DFT results

CaPbZr2O6 in Pmm2 / r²SCAN (remark: doubtful) / electron effective mass m* 0.86 m₀
Al4SeS3 in P-3m1, P-3m1 order with 17% unlike pairs / RPBE+D3 / electron effective mass m* 0.56 m₀
GaInO$_{3}$ in C2/m, in the unit cell of InAlO$_{3}$ / PBEsol / electron effective mass m* 0.20 m₀
ordered InSe$_{0.25}$S$_{0.75}$ in P-3m1, (0001) in-plane biaxial strain of -1% / PBE+D3(BJ) / electron effective mass m* 0.13 m₀
rutile-type zirconia in P4$_{2}$/mnm / WC (remark: doubtful) / electron effective mass m* 0.79 m₀
ordered MoS$_{0.5}$Se$_{1.5}$, two-dimensional structure, biaxial in-plane strain ε = +1.5% / rSCAN / electron effective mass m* 0.46 m₀
ordered Ge$_{0.2}$Si$_{0.8}$ in R3m, (10-10) in-plane biaxial strain of +2% / PBEsol (remark: doubtful: the gap is so narrow that the bands may be inverted) / electron effective mass m* 0.26 m₀
ordered Hf$_{0.25}$Zr$_{0.5}$Ti$_{0.25}$O$_{2}$ in I-42m / TASK / electron effective mass m* 3.27 m₀